Simulation summary

* ZB GaAs, +1.5% biaxial strain parallel to (110), zero out-of-plane strain: bond-order (force field) strain energy E<sub>s</sub> 5.568 meV atom⁻¹, average in-plane stress (tensile positive) 2.541 GPa
* Sr2ZrRuO6 (P4/mbm): SevenNet-0 (machine-learned potential) largest normal-mode wavenumber at the simulation cell's Brillouin-zone center 760.7 cm⁻¹, ΔE relative to the I4/m configuration 5.621 meV atom⁻¹